Simulation summary

indium(III) antimonide (InSb); r2SCAN; total magnetic moment per atom 0.00 μB/atom